Computed values

Task: estimate the r²SCANh result for monoclinic AsCa4Cl5 in C2/m, #12.
Answer: heat of formation -2.45 eV per atom

Q: What does r2SCAN meta-GGA give for TiTa3 in Amm2?
A: The heat of formation is 0.04 eV per atom.

Task: estimate the r²SCAN+rVV10 result for orthorhombic K2MnSe2 in Ibam, #72.
Answer: heat of formation -1.29 eV per atom

Task: estimate the HSE06+D3 result for Sb2Te2S in R-3m.
Answer: heat of formation -0.18 eV per atom

Q: What does r²SCAN+rVV10 give for orthorhombic CaCd2SSe2 in Cmc2_1, #36?
A: The heat of formation is -1.17 eV per atom.

Task: estimate the r2SCAN meta-GGA result for NaTa3N5 in C2/m (no spin).
Answer: heat of formation -1.17 eV per atom

Q: What does r²SCAN+rVV10 give for tetragonal P2Rh3 in P-4m2, #115?
A: The heat of formation is -0.76 eV per atom.

Task: estimate the r2SCAN meta-GGA result for CrFeO4Zn spinel in Imma, #74.
Answer: heat of formation -1.97 eV per atom

Task: estimate the r²SCAN+U result for monoclinic CaCrLaO6Ti in Pc, #7.
Answer: heat of formation -3.33 eV per atom

Task: estimate the r2SCAN meta-GGA result for HfB2O5 in P21/c.
Answer: heat of formation -3.04 eV per atom

Q: What does vdW-DF3-opt2 give for HfSe5 in Cmcm?
A: The heat of formation is -0.67 eV per atom.

Q: What does r2SCAN meta-GGA give for tetragonal Al8Mn4Sc in I4/mmm, #139?
A: The heat of formation is -0.34 eV per atom.